Simulation summary

Within r2SCAN, tetragonal VRuCo$_{2}$ (P4/mmm) is found to have an elastic constant C13 of 205.7 GPa, an elastic constant C33 of 426.5 GPa, an elastic constant C44 of 206.8 GPa, a Poisson's ratio (Hill average) of 0.274, a longitudinal speed of sound in a polycrystal of 7.040 km/s and a transverse speed of sound in a polycrystal of 3.929 km/s. Within r2SCAN, TiZrCN (R3m) is found to have a resistivity from phonons at 300 K (in the basal plane) of 16.15 μΩ cm, a resistivity from phonons at 300 K (along c) of 14.81 μΩ cm, an electron-phonon coupling constant λ of 0.509 and an electrons' mean free path at 300 K of 6.626 nm.